r²SCAN run on NiTa3S6 [P6322] finished: shear modulus = 67 GPa, Young's modulus = 162 GPa
r²SCAN+rVV10 run on Ba2AgBr3 [P2_1/m] finished: density = 5.05 g/cm³, energy above competing phases = 136 meV/atom, cohesive energy = 3.86 eV/atom
r²SCAN run on LiBe2AlTe4 [I-42m] finished: formation energy = -0.6 eV/atom
r²SCAN+rVV10 run on pyrite-type CdS2 finished: magnetic moment = 0.0 μB/atom